Simulation summary

## structurally rearranged OH-functionalized amorphous SiO2 surface following OH-to-Cl ligand exchange at 4.1 nm⁻², reaction OH(surface) + 1/2 Cl2(g) → Cl(surface) + 1/2 O2(g) + 1/2 H2(g), cell area 1.45 nm²
HSE06//r2SCAN+rVV10 results
remark: not checked against measurements; a rebuilt layer, which a real surface needn't reach; one patch of a glass that a learned potential made
mean ΔE_rxn from zero up to this coverage: 1.87 eV

## amorphous In-Ga-Zn oxide (In:Ga:Zn = 3:2:1), In atom (neighbours O at 2.08, 2.09, 2.14, 2.15 and 2.46 Å; H at 2.02 Å; nearest metal In at 3.16 Å; 2.02 Å from the defect) at an O vacancy holding one H (charge 0; as H on metal; the missing O was bonded to 3 In; nearest metals In at 2.0 Å, In at 2.3 Å, In at 2.5 Å, In at 3.0 Å and In at 3.5 Å)
LAK on r2SCAN geometries results
remark: a learned potential made the glass; it may ionize in a larger cell; this form is never the stable one in HSE06
s-projected atomic spin population (PAW sphere): 0.007 electrons
spin-up minus spin-down p occupancy of the atom's PAW sphere: 0.016 electrons
d-orbital spin population in the atom's PAW sphere: 0.005 electrons

## Mo impurity at the hcp Ru (11-23)[1-100] symmetric tilt GB, number of solute atoms per unit GB area = 1.21 nm⁻²
DFT-PBEsol results
remark: the same calculation in r2SCAN missed its lab check
segregation energy at the most favorable segregation site, referenced to the lowest-energy bulk Ru site (negative means segregation is favorable): -0.38 eV

## amorphous HfO2 on amorphous InGa3Zn2O8, model's only O atom bonded to two Ga and two Hf in the amorphous HfO2 in a stack
PBEsol on HSE06 geometries results
remark: atoms' shifts narrowly missed their lab check; one small model of the interface; includes this model's interface dipole
oxygen 1s core-level binding-energy shift (initial state) from the average over the amorphous InGa3Zn2O8 interior: -0.32 eV

## the reaction HCN* → CN* + H* on Rh(111)
harmonic transition-state theory on optB88-vdW//rev-vdW-DF2 results
remark: the same calculation in rev-vdW-DF2 missed its lab check on barriers
log10 of the forward rate coefficient in s⁻¹ at 200 °C: 5.6
log10 of the forward rate coefficient in s⁻¹ at 300 °C: 7.1
log10 of the forward rate coefficient in s⁻¹ at 400 °C: 8.2
log₁₀(k_−1/s⁻¹), reverse step, per site with θ = 1 for each reacting adsorbate, T = 300 °C: 5.9
log10 of the reactive uptake coefficient per gas-surface collision at T = 300 °C: 0.0

## MgO (Fm-3m), interstitial Li, charge +1
hybrid DFT (HSE06) results
diagonal element of the isotropic on-site force-constant matrix of Li: 14.4 eV/Å²

## amorphous InGaZnO4 (cooled at 3 K/ps), Ga atom (bonded to 4 O; to 5 O without the defect; 2.45 Å from the defect) at an O vacancy (charge 0; the missing O was bonded to 2 Ga and 2 Zn; nearest metals Ga at 1.5 Å, Zn at 1.8 Å, Zn at 1.9 Å, Ga at 2.4 Å and Zn at 3.5 Å)
DFT (r2SCAN) results
remark: not checked against measurements; a learned potential made the glass; with the core hole its sign may differ
Ga 1s binding energy shift in the initial-state approximation, relative to the Ga mean in the pristine film: -0.02 eV
initial-state Ga 1s core-level binding energy shift relative to the same atom in the defect-free structure: 0.06 eV

## displacement of 2 H2O from [Sn(H2O)5]²⁺(aq) by C3H4N2(aq) to form [Sn(C3H4N2)(H2O)3]²⁺(aq), ligand, in any protonation state: pyrazole
ωB97M-V/C-PCM//B3LYP-D4 with no outer waters results
remark: the same calculation in ωB97M-V/SMD missed its lab check
common logarithm of the equilibrium binding constant at 25 °C: 1.8

## gas-phase reaction MoCpH(CO)3 + NH3 → MoCp(NH2)(CO)3 + H2
ωB97M(2)//PBE0-D3(BJ) results
remark: not checked against measurements
enthalpy of reaction at 298 K: 87.4 kJ/mol

## Cp adlayer on Al-terminated Al3Ti(110), A = 1.4 nm²
RPBE//rev-vdW-DF2 results
remark: not checked against measurements; the surface itself rearranges; a forced packing, past saturation
ΔE_f per adsorbate at 6.4 nm^-2 vs. CH4(g) and H2(g), mean: 8.40 eV

## gas-phase protolysis Ir(C2H4)2Cp + HI → Ir(C2H4)2I + CpH
PBE0-D3(BJ)//ωB97X-D3(BJ) results
remark: the same calculation in ωB97M-V missed its lab check on transition metals' reaction enthalpies
ΔH_rxn at 298 K: 90.0 kJ/mol

## (50-54) twin boundary of TaN in its WC-type structure
DFT-PBEsol results
remark: not checked against measurements; a lower structure may exist; the cut leaves faces that lie above the crystal's plain ones
work of separation, W_sep: 4.47 J/m²

## (111) surface of iridium with 25% of its fcc hollows occupied by oxygen in a 2×2 superstructure, adsorbed product of the step Ru(EtCp)2 → C14H17Ru* + H* (Ru(EtCp)2 dissociates at a C-H bond of an ethyl's CH3), surface coverage 0.98 nm⁻²
r2SCAN on r2SCAN+rVV10 geometries results
remark: the product may have lower forms
work function with the adsorbate present: 4.49 eV

## two-atom system of uncharged O and Cs in free space, state: lowest found, energy reference: free atoms
scalar-relativistic CCSD(T) results
remark: not checked against measurements
potential energy of interaction with the atoms 1.1 Å apart: 42.32 eV
potential energy of interaction with the atoms 1.2 Å apart: 24.35 eV
potential energy of interaction with the atoms 1.3 Å apart: 13.55 eV
potential energy of interaction with the atoms 1.4 Å apart: 7.105 eV
potential energy of interaction with the atoms 1.5 Å apart: 3.259 eV
potential energy of interaction with the atoms 1.6 Å apart: 0.927 eV

## the gas-phase dissociative electron attachment e⁻ + Zr(MeCp)2Me(OMe) → Zr(MeCp)2Me⁻ + OCH3
PBE0-D3(BJ)//ωB97X-D3(BJ) results
remark: not checked against measurements; a ground state's spin is unsure
thermodynamic energy threshold E_thr at 0 K: 3.98 eV

## aqueous cleavage of the Si-O bond of SiH2(OSiH3)-OSiH3 (a cluster model of hydrogen silsesquioxane) by water (helped by H3PO4), 3 additional explicit water molecules, 1 M etchant, direct pathway without an adduct, not the lowest path found
LC-ωPBE-D3(BJ)/SMD//B3LYP-D4 results
remark: this method missed its lab check
Gibbs free energy barrier at 25 °C (largest rise from the reactants or any preceding minimum): 77.0 kJ/mol

## m-hafnium oxide, P dopant on an O site (PO), charge 0, spin 1/2, on the O site with 3 Hf at a mean 2.08 Å, about C1 symmetry, nucleus: Hf with 6 O at 2.06 to 2.28 Å and 1 P at 2.45 Å, 2.45 Å from the atom with the most spin
r2SCAN on HSE06 geometries results
remark: this charge is never the stable one
spin density integrated over the atom's Voronoi cell: 0.053 electrons

## amorphous Ga2O3, O atom (bonded to 3 Ga; 3.32 Å from the defect) at an O vacancy holding one H (charge +1; as H on metal; the missing O was bonded to 4 Ga; nearest metals Ga at 1.8 Å, Ga at 2.1 Å, Ga at 2.2 Å, Ga at 2.3 Å and Ga at 3.4 Å)
DFT (r2SCAN) results
remark: such values missed their lab check; a learned potential made the glass
¹⁷O quadrupolar coupling constant C_Q: 5.50 MHz
electric field gradient asymmetry parameter: 0.34

## gas-phase reaction HfCp2Me2 + H2O → HfCpMe2(OH) + CpH
ωB97M(2)//PBE0-D3(BJ) results
remark: not checked against measurements
enthalpy of reaction at 298 K: 36.7 kJ/mol

## Mo(110)/PdAl(001) contact (bcc Mo, B20 PdAl), sequence from the lowest layer up, 20:6 near-coincidence of surface cells, strains within 0.9%, 5° rotation between one crystal's close-packed rows and the next's
DFT (r2SCAN) results
remark: this method missed its lab check; an idealized interface
work of adhesion of PdAl on Mo: 2.90 J/m²

## dimerized Ge(100)-(2×1) slab with one Ge–OH and one Ge–H bond per dimer (all Ge–OH on the same side of the row), band of the bend of OH bonded to Ge (2 modes per cell) at the reacting site after the step O-H* + MoO2Cl2 → O-MoO2Cl* + HCl, simulation cell of 1.3 nm²
r2SCAN+rVV10 results
remark: the product may have lower forms
harmonic wavenumber of the lowest mode in the band: 902 cm⁻¹
highest harmonic normal-mode frequency within the band: 930 cm⁻¹
harmonic wavenumber for polarization perpendicular to the surface: 902 cm⁻¹
harmonic frequency for in-plane polarization: 917 cm⁻¹

## substitutional In at the Cu site 1.0 Å below the Al-terminated θ-CuAl2(001) surface, relaxed In position: off-site
r2SCAN+rVV10 on rescaled rev-vdW-DF2 geometries results
remark: the same calculation in rev-vdW-DF2 missed its lab check on pure metals
substitutional impurity formation energy (μ_In set by gaseous InH3 minus 3/2 H2, μ_Cu by bulk solid Cu): -1.20 eV
E_segr from a like site at 3.5 Å depth to this site (negative if exothermic): -1.32 eV

## CHCHCHCHCH(ads) → CHCHCHCCH(ads) + H(ads) on hexagonal MoSi2(10-11) (Si termination)
r2SCAN+rVV10//rev-vdW-DF2 results
remark: the same calculation in rev-vdW-DF2 missed its lab check
transition-state energy relative to the adsorbed reactant: 1.04 eV

## macedonite (lead titanate), Al dopant on a Pb site (AlPb)
DD-RSH-CAM results
minimum Al–O interatomic distance in charge state +1: 1.78 Å
off-center distance of the Al dopant, charge state +1: 1.32 Å
minimum Al–O interatomic distance in charge state 0: 1.78 Å
off-center distance of the Al dopant, charge state 0: 1.34 Å

## β-Si3N4(0001) with 6.0 NH2 and 6.0 NH per nm², surface N atom (bonded to 2 H and Si, and to Hf of the adsorbate; donating 2 H bonds to N; level with the adsorbate-free surface's top heavy atom) beside intact adsorbed HfBr4, coverage 0.67 per nm²
PBEsol ΔSCF on r2SCAN+rVV10 geometries results
remark: its lab check passed, but had no case like this
N 1s binding energy (referenced to the vacuum level of the adsorbate-free surface, calibrated to one measured line): 402.74 eV
N 1s relative binding energy (substrate line set to zero): 2.19 eV

## uncovered TiN(100) vs. amorphous Si3N4 functionalized with NH2 at 4.3/nm² and NH at 4.3/nm², initial uptake of bis(cyclopentadienyl)ruthenium after the inhibitor butanethiol (100 Pa; a layer with a one-molecule gap in each cell wherever it stays), partial pressure of the precursor: 10 Pa
transition-state theory on r2SCAN+rVV10 (no better than guessing on published processes) results
remark: this method missed its lab check on sticking probabilities; first steps on ideal surfaces, not a film's selectivity; one patch of a glass that a learned potential made; the limits are for a further step that takes 1 s or no time; the slab has a lower form; this approach missed its lab check on selectivity; uptake on TiN(100) may be too low
lower limit of log10 of the uptake rate on TiN(100) over that on Si3N4 at 150 °C: -19.0
lower limit of log10 of the uptake rate on TiN(100) over that on Si3N4 at 250 °C: -16.4
lower limit of log10 of the uptake rate on TiN(100) over that on Si3N4 at 350 °C: -13.6
upper limit of the base-10 logarithm of the uptake rate on TiN(100) relative to Si3N4 at 150 °C: -16.3
upper limit of the base-10 logarithm of the uptake rate on TiN(100) relative to Si3N4 at 250 °C: -13.0
upper limit of the base-10 logarithm of the uptake rate on TiN(100) relative to Si3N4 at 350 °C: -10.8

## amorphous mixed oxide of indium, gallium and zinc in the atomic proportions 2:1:1, O atom (bonded to 2 In and 1 Ga; 3.30 Å from the defect) at an O vacancy (charge 0; the missing O was bonded to 4 In; nearest metals In at 1.7 Å, In at 1.9 Å, In at 2.4 Å, In at 2.7 Å and In at 3.6 Å)
LAK on r2SCAN geometries results
remark: such values missed their lab check; a learned potential made the glass
¹⁷O quadrupolar coupling constant C_Q: 5.34 MHz

## aqueous cleavage of the Sb-O bond of Sb(OH)2-OSb(OH)2 (a cluster model of the native oxide of a III-V compound of Sb) by HCl, with 3 extra water molecules treated explicitly, 1 mol L⁻¹ preassembled etchant, via an associative pathway
ωB97M-V/SMD//B3LYP-D4 results
remark: this method missed its lab check
Gibbs free energy barrier at 25 °C (largest rise from the reactants or any preceding minimum, including off-path minima): 27.7 kJ/mol
common logarithm of the transition-state theory (TST) rate per bond per second with 1 molar pre-associated etchant at 25 °C: 7.9

## gas-phase reaction CoCl2(NHMe2) → CoCl2 + HNMe2
PBE0-D3(BJ) results
Co-N bond length to the leaving ligand in the reactant: 2.064 Å
total WMBO to the leaving ligand: 0.30
relaxed force constant (1/compliance constant) of the scissile bond: 122 N/m
atoms-in-molecules (AIM) charge on the leaving ligand in the reactant: 0.15 e
electronic dissociation energy to frozen fragments: 154 kJ/mol

## AlN (P63mc), cleavage through a sheet of interstitial He in the (10-10) plane, wurtzite structure, 1.62 He per nm² or 1 per 4 primitive cells of the plane, neutral cell, cut between atomic planes 1.79 Å apart, with Al and N outermost on both sides
DFT (r2SCAN) results
unrelaxed E_sep (opening δ = 0.25 Å): 0.557 J/m²
unrelaxed E_sep (opening δ = 0.45 Å): 1.375 J/m²
unrelaxed E_sep (opening δ = 0.65 Å): 2.222 J/m²
unrelaxed E_sep (opening δ = 0.9 Å): 3.162 J/m²
unrelaxed E_sep (opening δ = 1.4 Å): 4.470 J/m²
unrelaxed E_sep (opening δ = 2.2 Å): 5.380 J/m²

## N-doped amorphous In-Zn-O (one N_O, In:Zn = 1:5), n-type limit (E_F at the CBM), ½N2 and ½O2 reservoirs, O site with pre-defect bonds to Zn of 1.96, 1.99, 2.01 and 2.09 Å
DFT (r2SCAN) results
remark: a learned potential made the glass; not checked against measurements, and a related check on crystals missed; a single hole may be bound too weakly; one site in one model
defect formation energy, q = 0: 4.37 eV

## pristine Au(111), ordered monolayer of the phosphonic acid C18H39O3P (R-PO(OH)2 → RPO3H* + ½ H2, R = octadecyl), coverage 3.92 molecules nm⁻², 2 per surface cell
rev-vdW-DF2 results
remark: without the herringbone reconstruction
number of gauche torsions along the tails, N_g: 0 per cell
average number of bonds between adsorbate and surface, N_b: 2 per molecule
average distance from the adsorbate's O to the surface Au atoms it is bonded to: 2.30 Å